At the rev-vdW-DF2 level, Cs2Al2Se3S [Pm] shows an E_mix (ref. CsAlS2 and CsAlSe2, both Ama2) of -3.216 meV atom⁻¹.
According to r2SCAN+D4, Cs2Al2SeS3 [Pm] (remark: doubtful: it includes the strain energy of another functional's geometry) has an E_mix (ref. CsAlS2 and CsAlSe2, both Ama2) of -4.540 meV atom⁻¹.